mBEEF gives Zr2MoRh (Fm-3m) a cell volume per atom of 17.6 Å^3/atom.